Computed values

Ti2Pt2InSb in No. 122, neutral In on the Ti site, calculated in a cell of 24 atoms by hybrid DFT (HSE06) → theoretical widest gap near the Fermi level 1.084 eV, theoretical gap between filled and empty levels 0.000 eV
La3TlC in Pm-3m, neutral La interstitial, 35-atom cell by DFT (r2SCAN) → largest shift of a host atom 0.622 Å
Rh3Ga2Al2 in No. 166 by DFT-LDA → density of states within about 0.2 eV of the Fermi level 0.479 states/eV per atom
Ti2Ta2Zn in Fmmm, (010) surface, 4.3 Å film by DFT (r2SCAN) → surface energy 2.0 J/m2